[r²SCAN+rVV10] B1 Se3 Te4 Y8 in R-3m, No. 166: 4d-projected local density of states at the Fermi level per eV per yttrium atom = 0.57, 2p-projected local density of states at the Fermi level per eV per boron atom = 0.072, 5s-projected local density of states at the Fermi level per eV per tellurium atom = 0.003, 5p-projected local density of states at the Fermi level per eV per tellurium atom = 0.071, 4p-projected local density of states at the Fermi level per eV per selenium atom = 0.048
[r2SCAN meta-GGA] Al1 Sc1 Zn2 in Amm2, No. 38: 3d-projected local density of states at the Fermi level per eV per scandium atom = 1.09, 3d-projected local density of states at the Fermi level per eV per zinc atom = 0.016, 3p-projected local density of states at the Fermi level per eV per aluminum atom = 0.34
[r2SCAN meta-GGA] YU3P4 in Cmmm: 4d-projected local density of states at the Fermi level per eV per yttrium atom = 0.41, 6d-projected local density of states at the Fermi level per eV per uranium atom = 0.29, 5f-projected local density of states at the Fermi level per eV per uranium atom = 1.25, 3p-projected local density of states at the Fermi level per eV per phosphorus atom = 0.061
[r2SCAN meta-GGA] B24 Sr3 Y1 in Pmmm, No. 47: 4d-projected local density of states at the Fermi level per eV per strontium atom = 0.079, 4d-projected local density of states at the Fermi level per eV per yttrium atom = 0.39, 2p-projected local density of states at the Fermi level per eV per boron atom = 0.027
[r2SCAN meta-GGA] Ga1 Mg6 Pd1 in I4/mmm, No. 139: 4d-projected local density of states at the Fermi level per eV per palladium atom = 0.13, 4s-projected local density of states at the Fermi level per eV per gallium atom = 0.092, 4p-projected local density of states at the Fermi level per eV per gallium atom = 0.46
[r²SCAN+rVV10] Sn3AsTeS in P21/m: 5s-projected local density of states at the Fermi level per eV per tin atom = 0.13, 5p-projected local density of states at the Fermi level per eV per tin atom = 0.16, 4s-projected local density of states at the Fermi level per eV per arsenic atom = 0.027, 4p-projected local density of states at the Fermi level per eV per arsenic atom = 0.42, 5s-projected local density of states at the Fermi level per eV per tellurium atom = 0.022, 5p-projected local density of states at the Fermi level per eV per tellurium atom = 0.40
[r2SCAN meta-GGA] Cm3CoAl3Ge2 in P-62m, No. 189: Cm 6d PDOS at E_F (states/eV/Cm atom) = 0.39, Cm 5f PDOS at E_F (states/eV/Cm atom) = 0.035, 3d-projected local density of states at the Fermi level per eV per cobalt atom = 0.71, 3p-projected local density of states at the Fermi level per eV per aluminum atom = 0.16, 4s-projected local density of states at the Fermi level per eV per germanium atom = 0.018, 4p-projected local density of states at the Fermi level per eV per germanium atom = 0.13
[r2SCAN meta-GGA] Co1 Ni3 Si4 in P21/m, No. 11: 3d-projected local density of states at the Fermi level per eV per cobalt atom = 0.45, 3d-projected local density of states at the Fermi level per eV per nickel atom = 0.26, 3p-projected local density of states at the Fermi level per eV per silicon atom = 0.15
[r2SCAN meta-GGA] Fe1 Pt1 Rh2 in P4/mmm, No. 123: 3d-projected local density of states at the Fermi level per eV per iron atom = 0.25, 4d-projected local density of states at the Fermi level per eV per rhodium atom = 0.69, 5d-projected local density of states at the Fermi level per eV per platinum atom = 0.39
[r2SCAN meta-GGA] Mn1 Pt3 Si4 Sr2 in P-4m2, No. 115: 4d-projected local density of states at the Fermi level per eV per strontium atom = 0.34, 3d-projected local density of states at the Fermi level per eV per manganese atom = 0.50, 5d-projected local density of states at the Fermi level per eV per platinum atom = 0.24, 3p-projected local density of states at the Fermi level per eV per silicon atom = 0.38
[r2SCAN meta-GGA] As1 Cu1 O6 Pd1 in P-31c, No. 163: 3d-projected local density of states at the Fermi level per eV per copper atom = 0.69, 4d-projected local density of states at the Fermi level per eV per palladium atom = 0.29, 4s-projected local density of states at the Fermi level per eV per arsenic atom = 0.006, 4p-projected local density of states at the Fermi level per eV per arsenic atom = 0.016, 2p-projected local density of states at the Fermi level per eV per oxygen atom = 0.27
[r2SCAN meta-GGA] Sr4GeP in P4/mmm: 4d-projected local density of states at the Fermi level per eV per strontium atom = 0.42, 4s-projected local density of states at the Fermi level per eV per germanium atom = 0.031, 4p-projected local density of states at the Fermi level per eV per germanium atom = 0.077, 3p-projected local density of states at the Fermi level per eV per phosphorus atom = 0.033
[r2SCAN meta-GGA] Pt15ZnSn4 in P4/mmm: 5d-projected local density of states at the Fermi level per eV per platinum atom = 0.55, 3d-projected local density of states at the Fermi level per eV per zinc atom = 0.003, 5s-projected local density of states at the Fermi level per eV per tin atom = 0.007, 5p-projected local density of states at the Fermi level per eV per tin atom = 0.025
[r2SCAN meta-GGA] Fe3 Zn1 in Cmmm, No. 65: 3d-projected local density of states at the Fermi level per eV per iron atom = 0.36, 3d-projected local density of states at the Fermi level per eV per zinc atom = 0.008
[r2SCAN meta-GGA] Ca6 In1 Si2 in Immm, No. 71: 3d-projected local density of states at the Fermi level per eV per calcium atom = 0.39, 5s-projected local density of states at the Fermi level per eV per indium atom = 0.014, 5p-projected local density of states at the Fermi level per eV per indium atom = 0.82, 3p-projected local density of states at the Fermi level per eV per silicon atom = 0.34
[r2SCAN meta-GGA] Er1 Ge2 Ir1 in Immm, No. 71: 5d-projected local density of states at the Fermi level per eV per erbium atom = 0.37, 5d-projected local density of states at the Fermi level per eV per iridium atom = 0.30, 4s-projected local density of states at the Fermi level per eV per germanium atom = 0.021, 4p-projected local density of states at the Fermi level per eV per germanium atom = 0.18